First-principles data

a-HfO2 with OH coverage of 6.7 nm⁻², surface O atom (bonded to 3 Hf; 3.9 Å below the adsorbate-free surface's top heavy atom) beside reacted SiMe2Cl2 (split into C2H6ClSi (on O) and Cl (on Hf)), coverage 0.84 per nm²
functional: r²SCAN+rVV10
remark: one small patch, and a learned potential made the glass; other products may be lower
shortest O–Hf bond: 2.00 Å
length of the longest oxygen–hafnium bond: 2.15 Å